Calculated properties

gaseous Zr(NEt2), name: (diethylamido)zirconium; ωB97M-V//ωB97X-D3(BJ) (remark: not checked against measurements; a ground state's spin is unsure); vertical IP: 5.74 eV; adiabatic IE with rearrangement upon ionization: 5.56 eV; EA (vertical): 0.28 eV; adiabatic electron affinity: 0.45 eV
gaseous IF, name: iodine monofluoride; PBE0-D3(BJ)//ωB97X-D3(BJ) (remark: not checked against measurements); vertical IP: 10.43 eV; AIE: 10.38 eV; EA (vertical): 1.31 eV; adiabatic electron affinity: 2.23 eV; anion VDE: 3.30 eV
gaseous HN3, name: hydrazoic acid; CCSD(T)//ωB97X-D3(BJ); vertical IP: 10.79 eV; AIE: 10.67 eV
gaseous Ta(NMe2)4, name: tetrakis(dimethylamido)tantalum; PBE0-D3(BJ)//ωB97X-D3(BJ) (remark: not checked against measurements); vertical IP: 5.04 eV; AIE: 4.30 eV
gaseous ReCl5, name: rhenium pentachloride; PBE0-D3(BJ)//ωB97X-D3(BJ) (remark: not checked against measurements); vertical IP: 9.36 eV; AIE: 9.37 eV; EA (vertical): 3.28 eV; adiabatic electron affinity: 3.79 eV; anion VDE: 4.35 eV
gaseous ReO(NH2), name: amidooxorhenium; r2SCAN-D4//ωB97X-D3(BJ) (remark: not checked against measurements); vertical IP: 7.81 eV; AIE: 7.79 eV; EA (vertical): 1.10 eV
gaseous Mo(PMe3), name: (trimethylphosphine)molybdenum; r2SCAN-D4//ωB97X-D3(BJ) (remark: not checked against measurements; a ground state's spin is unsure); vertical IP: 5.12 eV; AIE: 4.99 eV; EA (vertical): 0.04 eV; adiabatic electron affinity: 0.05 eV
gaseous RuCl(NH2), name: amidochlororuthenium; ωB97M-V//ωB97X-D3(BJ) (remark: not checked against measurements; spin-contaminated); vertical IP: 8.84 eV
gaseous IrCl(PF3)2, name: chlorobis(trifluorophosphine)iridium; r2SCAN-D4//ωB97X-D3(BJ) (remark: not checked against measurements); vertical IP: 9.19 eV; AIE: 8.85 eV; EA (vertical): 1.57 eV; adiabatic electron affinity: 2.31 eV; anion VDE: 2.93 eV
gaseous Ru(allyl)2(CO), name: bis(allyl)(carbonyl)ruthenium; r2SCAN-D4//ωB97X-D3(BJ) (remark: not checked against measurements); vertical IP: 7.60 eV; AIE: 7.01 eV; EA (vertical): 0.40 eV; adiabatic electron affinity: 0.84 eV; anion VDE: 1.20 eV
gaseous CoF(NH2), name: amidofluorocobalt; PBE0-D3(BJ)//ωB97X-D3(BJ) (remark: not checked against measurements); vertical IP: 9.27 eV; EA (vertical): 1.24 eV; adiabatic electron affinity: 1.33 eV; anion VDE: 1.50 eV
gaseous C2H5Br, name: bromoethane; B2GP-PLYP-D3(BJ)//ωB97X-D3(BJ); vertical IP: 10.21 eV; AIE: 10.13 eV
gaseous Pd(acac)2, name: bis(acetylacetonato)palladium; ωB97M-V//ωB97X-D3(BJ) (remark: not checked against measurements); vertical IP: 8.12 eV; AIE: 7.83 eV; adiabatic electron affinity: 1.17 eV; anion VDE: 2.34 eV
gaseous SnCl4(PH3), name: tetrachloro(phosphine)tin; ωB97M-V//ωB97X-D3(BJ) (remark: not checked against measurements); vertical IP: 10.57 eV; EA (vertical): 1.19 eV; adiabatic electron affinity: 2.46 eV; anion VDE: 3.49 eV
gaseous SiBr(NMe2), name: bromo(dimethylamido)silicon; r2SCAN-D4//ωB97X-D3(BJ) (remark: not checked against measurements); vertical IP: 8.66 eV; AIE: 8.20 eV; adiabatic electron affinity: 0.56 eV; anion VDE: 1.45 eV
gaseous CF3CH2CHF2, name: 1,1,1,3,3-pentafluoropropane; ωB97M-V//ωB97X-D3(BJ) (remark: unsure, as CCSD(T) disagrees); vertical IP: 12.94 eV
gaseous GeF2, name: difluorogermylene; ωB97M-V//ωB97X-D3(BJ); vertical IP: 11.85 eV
gaseous MoHF5, name: pentafluorohydridomolybdenum; B2GP-PLYP-D3(BJ)//ωB97X-D3(BJ) (remark: not checked against measurements); vertical IP: 12.67 eV; adiabatic IE with rearrangement upon ionization: 7.96 eV; EA (vertical): 2.90 eV; adiabatic electron affinity: 3.69 eV; anion VDE: 4.21 eV
gaseous Au(CNMe), name: (methyl isocyanide)gold; PBE0-D3(BJ)//ωB97X-D3(BJ) (remark: not checked against measurements); vertical IP: 6.44 eV; AIE: 6.33 eV; adiabatic EA (anion relaxes to weakly associated fragments): 1.56 eV; VDE (fragmented anion, loosely held together): 2.56 eV
gaseous SiF3, name: silicon trifluoride; B2GP-PLYP-D3(BJ)//ωB97X-D3(BJ) (remark: not checked against measurements); vertical IP: 10.69 eV; EA (vertical): 1.56 eV; anion VDE: 3.11 eV
gaseous AlCl2(Me-amd), name: dichloro(N,N'-dimethylacetamidinato)aluminium; ωB97M-V//ωB97X-D3(BJ) (remark: not checked against measurements); vertical IP: 8.68 eV; AIE: 8.33 eV
gaseous AlH3, name: aluminium trihydride; CCSD(T)//ωB97X-D3(BJ); vertical IP: 11.44 eV; AIE: 10.46 eV
gaseous [AlH3]2, name: aluminium trihydride dimer; PBE0-D3(BJ)//ωB97X-D3(BJ); vertical IP: 10.60 eV; AIE: 9.37 eV
gaseous SeHEt, name: ethylhydridoselenium; r2SCAN-D4//ωB97X-D3(BJ) (remark: this method's mean absolute error is over its lab check's limit); vertical IP: 8.73 eV
gaseous Al(NH2)3, name: triamidoaluminium; ωB97M-V//ωB97X-D3(BJ); vertical IP: 9.28 eV
gaseous Ta(SH)4, name: tetrakis(sulfanyl)tantalum; ωB97M-V//ωB97X-D3(BJ) (remark: not checked against measurements); vertical IP: 7.42 eV; AIE: 6.94 eV; EA (vertical): 1.28 eV
gaseous Ta(NEt)H3, name: (ethylimido)trihydridotantalum; CCSD(T)//ωB97X-D3(BJ) (remark: not checked against measurements); vertical IP: 10.02 eV; AIE: 9.53 eV; EA (vertical): 0.40 eV; adiabatic electron affinity: 0.70 eV; anion VDE: 0.97 eV
gaseous HfCl2(NEt2), name: dichloro(diethylamido)hafnium; ωB97M-V//ωB97X-D3(BJ) (remark: not checked against measurements); vertical IP: 6.90 eV; adiabatic IE with rearrangement upon ionization: 6.29 eV; EA (vertical): 0.73 eV; adiabatic electron affinity: 0.84 eV; anion VDE: 1.05 eV
gaseous TiCp2, name: bis(cyclopentadienyl)titanium; r2SCAN-D4//ωB97X-D3(BJ) (remark: not checked against measurements); vertical IP: 5.90 eV; AIE: 5.73 eV
gaseous Zn(OH)2, name: dihydroxozinc; PBE0-D3(BJ)//ωB97X-D3(BJ) (remark: not checked against measurements); vertical IP: 10.78 eV; AIE: 10.57 eV; adiabatic electron affinity: 0.25 eV; anion VDE: 1.42 eV
gaseous GeF(NH2), name: amidofluorogermanium; PBE0-D3(BJ)//ωB97X-D3(BJ) (remark: not checked against measurements); vertical IP: 10.29 eV; AIE: 9.58 eV; adiabatic electron affinity: 0.19 eV; anion VDE: 0.89 eV
gaseous PbBr, name: lead monobromide; r2SCAN-D4//ωB97X-D3(BJ) (remark: not checked against measurements); vertical IP: 7.41 eV; AIE: 7.36 eV; EA (vertical): 1.20 eV; adiabatic electron affinity: 1.37 eV; anion VDE: 1.41 eV